Calculated properties

| Compound | Space group | Case | Method | Remark | Result |
|---|---|---|---|---|---|
| tetragonal Al₂SiS | #122 | (110)-oriented surface, t_film = 15.7 Å | SCAN+rVV10 | - | electron affinity 4.44 eV |
| triclinic LiC₂H₃O₅ | #1 | N incorporated on the O sublattice (N_O) (site 4 of 5), 1-in-20 replacement | PBEsol+D3(BJ) | - | theoretical largest eigenvalue gap in the neighborhood of the Fermi level 2.983 eV; theoretical occupied-unoccupied gap 0.101 eV |
| triclinic Zr₂TaSe₅Te | #1 | neutral vacancy on the Se sublattice (V_Se) (site 4 of 5), 36 atoms per supercell, pure elements as reference | MACE-MPA-0 (machine-learned potential) | doubtful: it includes the strain energy of another functional's geometry | defect formation energy 2.44 eV |
| monoclinic Ag₂Cr₂SnS₆ | #12 | (110)-oriented surface, t_film = 10.3 Å | TASK | - | magnetic moment per atom 0.55 μ_B/atom |
| Fe₂Co₃Ni₂ | - | slab cut parallel to the (100) plane, slab thickness of about 8 Å, indexed in the ordered cell, Fe atoms nearest the surface replaced with Cu | HSE06 hybrid DFT | doubtful | E_vac − EF 4.31 eV |
| tetragonal Y₁₀FeNiTe₈ | #83 | - | MACE-MPA-0 (machine-learned potential) | doubtful: the cell and its end members may not have kept one structure | E_mix (ref. Y₅NiTe₄ and Y₅FeTe₄, both I4/m) 0.665 meV per atom |
| monoclinic Ta₂MnFe₇Cd₂ | #6 | - | MACE-MPA-0 (machine-learned potential) | - | Hill shear modulus 76.45 GPa; VRH Young's modulus 201.0 GPa; maximum phonon frequency at Γ (simulation cell) 261.8 cm-1; E_mix (ref. TaFe₄Cd and TaMn₄Cd, both F4̄3m) 15.30 meV per atom; Poisson's ratio νH in the Hill approximation 0.315; longitudinal wave velocity of the polycrystalline aggregate 5.191 km/s |
| YCoSb2 | P4/nmm | (101) surface, 7.8 Å film | r2SCAN meta-GGA | - | specific surface energy 0.86 J m⁻² |
| tetragonal Ir₅Co₄ | #139 | (110)-oriented surface, t_film = 11.0 Å | optB88-vdW | not the ground state; doubtful | E_vac − EF 4.80 eV |
| CrAsTe | P213 | (001) surface, 12.5 Å film | HISS | - | largest single-site spin moment (m_max) 3.364 Bohr magnetons |
| orthorhombic Zr₂V₂Cu₃AgGa₈ | #42 | - | DFT (PBEsol) | - | DOS within ~0.4 eV of EF 0.587 states/eV per atom; E_mix (ref. ZrVCu₂Ga₄ and ZrVAg₂Ga₄, both P4mm) 15.09 meV per atom |
| Co5Ni3Si4 | Pm | - | DFT-LDA | - | DOS within ~0.4 eV of EF 0.844 states/eV per atom |
| monoclinic SrLaCuSe₃ | #11 | - | optB88-vdW | - | theoretical direct gap Eg,dir 0.824 eV |
| cubic Sc₃GaO | #221 | F incorporated on the O sublattice (F_O), 1-in-7 replacement | HSE06 hybrid DFT | - | DOS within ~0.4 eV of EF 0.586 states/eV per atom |
| monoclinic GaAl₃PSb₃ | #6 | In incorporated on the Al sublattice (In_Al) (site 1 of 3), 1-in-12 replacement | DFT (PBEsol) | - | theoretical largest eigenvalue gap in the neighborhood of the Fermi level 0.291 eV; theoretical occupied-unoccupied gap 0.291 eV |
| tetragonal Cd₂HgSSe₂ | #119 | - | HSE06 hybrid DFT | - | theoretical direct gap Eg,dir 0.996 eV |
| tetragonal Hf₅Te₄ | #87 | Na incorporated on the Hf sublattice (Na_Hf) (12-fold site), 1-in-15 replacement | vdW-DF3-opt2 | doubtful: it includes the strain energy of another functional's geometry | substitutional energy 1.66 eV |
| Pd9ZnBi2 | P4/mmm | Cd substituting for Pd (site 4 of 4), 11.1% Cd | r²SCAN-L | - | DOS within ~0.4 eV of EF 0.471 states/eV per atom |
| monoclinic RuCo₅Al₆ | #12 | Ni incorporated on the Co sublattice (Ni_Co) (site 1 of 3), 1-in-15 replacement | DFT (PBEsol) | - | substitutional energy -0.08 eV |
| trigonal Ba₅V₅O₁₄ | #164 | Mo incorporated on the vanadium sublattice (Mo_V) (site 2 of 3), 1-in-5 replacement | DFT (PBEsol) | - | DOS within ~0.4 eV of EF 0.383 states/eV per atom; spin polarisation in the vicinity of the Fermi level 45.04 %; total spin magnetic moment of the cell 3.497 Bohr magnetons; largest single-site spin moment (m_max) 1.521 Bohr magnetons |
| trigonal Hf₂TiSiC₄ | #156 | - | DFT (PBEsol) | without LO-TO splitting | highest Γ-point phonon frequency 756 cm-1 |
| tetragonal SrAg₆As₂ | #123 | In incorporated on the Ag sublattice (In_Ag) (site 1 of 3), 1-in-24 replacement | WC | doubtful: it includes the strain energy of another functional's geometry | substitutional energy -0.39 eV |
| C1b MnRhSb | - | (110)-oriented surface, t_film = 4.2 Å | PBEsol+SOC | - | E_vac − EF 4.36 eV |
| tetragonal Ti₈AlC₄ | #87 | neutral vacancy on the Ti sublattice (V_Ti) (site 2 of 2), 26 atoms per supercell, pure elements as reference | HSE06 hybrid DFT | doubtful: it includes the strain energy of another functional's geometry | defect formation energy 5.05 eV |
| orthorhombic Y₂IrNiAl | #44 | (100)-oriented surface, t_film = 6.2 Å | DFT (PBEsol) | - | DOS within ~0.2 eV of EF 0.688 states/eV per atom |
| RuB | P-6m2 | Sb substituting for Ru, 1 in 18 | PET-OMAD-S (machine-learned potential) | - | substitutional energy 4.54 eV |
| Pt3Pd2Zn4 | P-3m1 | (0001) surface, 8.0 Å film | r2SCAN meta-GGA | - | specific surface energy 1.53 J m⁻² |
| monoclinic FeAg₃F₇ | #8 | Pd incorporated on the Ag sublattice (Pd_Ag) (7-fold site), 1-in-9 replacement | DFT (PBEsol) | - | DOS within ~0.4 eV of EF 0.323 states/eV per atom; spin polarisation in the vicinity of the Fermi level 36.49 %; total spin magnetic moment of the cell 11.02 Bohr magnetons; largest single-site spin moment (m_max) 3.894 Bohr magnetons |
| tetragonal Ti₂NbZn₃ | #123 | Ta incorporated on the Ti sublattice (Ta_Ti), 1-in-8 replacement | MACE-MPA-0 (machine-learned potential) | - | substitutional energy 0.34 eV |
| tetragonal CoPt | #129 | - | PET-OMat-S (machine-learned potential) | without LO-TO splitting | highest Γ-point phonon frequency 238 cm-1 |
| rhombohedral Ti₃Ni₄ | #148 | Hf incorporated on the Ni sublattice (Hf_Ni) (14-fold site), 1-in-16 replacement | r²SCAN+SOC | - | DOS within ~0.4 eV of EF 0.976 states/eV per atom |
| Zr2AuC | Cmcm | (100) surface, 4.9 Å film | r2SCAN meta-GGA | - | specific surface energy 2.27 J m⁻² |